Formula & System & Functional & Remark & Surface-normal component of the infrared intensity per cell [km/mol] \\
\hline
OH-terminated α-cristobalite SiO₂(101) with 4.9 single Si-OH groups per nm² & band of the torsion of OH bonded to Si (the higher in wavenumber of 2 such; one mode per cell) at the reacting site after the step Hf-O-H* + InMe3 → Hf-O-InMe2* + CH4 (earlier: HfCl4 binds at O-H and loses Cl as HCl, then H2O replaces the grafted group's Cl with OH, releasing HCl (three times)), simulation cell of 1.6 nm² & r2SCAN+rVV10 & not checked against measurements; the product may have lower forms & 1.4 \\